First-principles data

At the PBEsol on HSE06 geometries level, the silver-hydrogen pair (Ag_Si–H_i) in c-Si (charge 0, spin 1, about C3v symmetry, nucleus: Si with 1 H at 1.49 Å and 3 Si at 2.33 Å, 4.29 Å from the atom with the most spin) (remark: not fully relaxed) shows a Voronoi atomic spin population ρ of 0.010 electrons.
According to r2SCAN on HSE06 geometries, the lanthanum-yttrium pair (LaZr–YHf) in ordered Hf0.5Zr0.5O2 (No. 7) (polar orthorhombic phase, Hf and Zr in alternate (001) planes, charge -1, spin 1/2, about C1 symmetry, nucleus: Hf with 7 O at 2.01 to 2.34 Å, 2.06 Å from the atom with the most spin) (remark: this charge is never the stable one) has a Voronoi atomic spin population ρ of -0.010 electrons.
At the HSE06 level, F on O's site next to La on Hf's site in HfSiO4 (I41/amd) (charge -1, spin 1/2, about Cs symmetry, nucleus: Si with 4 O at 1.64 to 1.68 Å, 2.87 Å from the atom with the most spin) (remark: this charge is never the stable one) shows a Voronoi atomic spin population ρ of 0.123 electrons, a PAW-sphere s spin population of the atom of 0.004 electrons, a N_p↑ − N_p↓ in the atom's PAW sphere of 0.018 electrons and a d-projected spin magnetization within the atom's PAW sphere of 0.016 electrons.
At the HSE06 level, a tellurium-for-oxygen substitution (TeO) in monoclinic ZrO2 (charge -1, spin 1/2, on the O site with 3 Zr at a mean 2.09 Å, about C1 symmetry, nucleus: Zr with 6 O at 2.11 to 2.26 Å and 1 Te at 2.60 Å, with the most spin) shows a Voronoi atomic spin population ρ of 0.404 electrons, a PAW-sphere s spin population of the atom of 0.030 electrons and a d-projected spin magnetization within the atom's PAW sphere of 0.296 electrons.
According to r2SCAN on HSE06 geometries, a cadmium-for-tin substitution (CdSn) in rutile SnO2 (No. 136) (charge -1, spin 1/2, about C2h symmetry, nucleus: Sn with 6 O at 1.99 to 2.08 Å, 2.04 Å from the atom with the most spin, mean of 2 alike) has a Voronoi atomic spin population ρ of -0.002 electrons.
According to HSE06, the fluorine-fluorine pair (FO–FO) in rutile TiO2 (charge +1, spin 1/2, about C1 symmetry, nucleus: F with 3 Ti at 2.12 to 2.14 Å, part of the defect, 6.78 Å from the atom with the most spin) (remark: this charge is never the stable one) has a Voronoi atomic spin population ρ of 0.000 electrons.
According to HSE06, the tin-zinc pair (SnGa–ZnGa) in beta-Ga2O3 (charge +1, spin 1/2, on the Ga site with 4 O at a mean 1.84 Å and the Ga site with 6 O at a mean 2.00 Å, about Cs symmetry, nucleus: Ga with 6 O at 1.88 to 2.10 Å, 4.36 Å from the atom with the most spin, mean of 2 alike) has a Voronoi atomic spin population ρ of 0.000 electrons.
At the PBEsol on HSE06 geometries level, a gallium-for-silicon substitution adjacent to a vanadium-for-silicon substitution in 4H-SiC (No. 186) (4H polytype, charge -1, spin 1/2, on the hexagonal site of Si and the quasi-cubic site of Si, about Cs symmetry, nucleus: Si with 4 C at 1.86 to 1.89 Å, 3.1 Å from the atom with the most spin, mean of 4 alike) shows a Voronoi atomic spin population ρ of 0.010 electrons.